First-principles data

| Compound | Symmetry | Functional | Result |
|---|---|---|---|
| CaLaIr4 | F-43m | r2SCAN meta-GGA | unscreened Drude plasma energy 3.13 eV; lowest-energy plasmon 12.68 eV; −Re(ε)/Im(ε) at a wavelength of 633 nm 0.38; solar absorptance αs (opaque) 33 %; T_vis of a 10 nm film 17 %; average interband contribution to Im(ε) in the 800–2500 nm range 62 |
| Tl2PbRuF8 | P2/m | r2SCAN meta-GGA | mean Ru spin magnetic moment including the spin polarization it induces 2 μ_B |